Computed values

Calculations on Mg3Be7H20 in P21, #4 with r2SCANh yield a computed min. direct gap of 5.85 eV, a mass density of 1.01 g/cc and an energy relative to the most stable decomposition products of 7 meV per atom.